Computed values

C8H15B9O2Ru in P21
functional: r2SCAN+rVV10
calculated E_g: 3.3 eV